When an In atom (bonded to 6 O at 2.14 to 2.30 Å) in low-density a-InGaZnO4 model with ρ = 5.24 g·cm⁻³ (defect-free quenched configuration #2) is calculated with HSE06 on r²SCAN geometries (remark: such values missed their lab check, which had only other elements; a learned potential made the glass), the nuclear quadrupole interaction constant C_Q(¹¹⁵In) is 60 MHz.